| Crystal | Symmetry | Method | Remark | Total magnetic moment per atom [μ_B/atom] |
|---|---|---|---|---|
| Na2Zn11Mo12O48 | P1 | r2SCAN+U | - | 0.00 |
| Nb8Ta | I4/mmm | DFT (PBEsol) | - | 0.00 |
| ScSe3Y | Pnma | DFT (r2SCAN) | - | 0.00 |
| Mn2SiO4 | Pnma | hybrid DFT (HSE06) | - | 0.00 |
| Al3ReY2 | R-3m | r2SCAN+rVV10 | - | 0.00 |
| Al3Ca2Si | P6/mmm | DFT (r2SCAN) | - | 0.00 |
| CaV4O6 | Cmcm | DFT (r2SCAN) | - | 0.00 |
| Hf3NP | Cmcm | DFT (r2SCAN) | - | 0.00 |
| Mg2Pd5Te | Pbam | DFT (r2SCAN) | - | 0.00 |
| vanadium sesquioxide (V2O3) | Ibca | r2SCAN+U | the magnetic order is undecided | 0.00 |
| CaFeMg14O32Si8 | P-1 | r2SCAN+U | the magnetic order is undecided | 0.07 |
| VWO4 | Pbcn | DFT (r2SCAN) | the magnetic order is undecided | 0.00 |
| N5Ti8 | P-4m2 | r2SCAN+rVV10 | - | 0.00 |
| CaZrPt2As2 | P63/mmc | DFT (r2SCAN) | - | 0.00 |
| B8NiRh18Zn10 | P4/mbm | DFT (r2SCAN) | the magnetic order is undecided | 0.05 |
| Mg4SrZn | Pmma | DFT (r2SCAN) | - | 0.00 |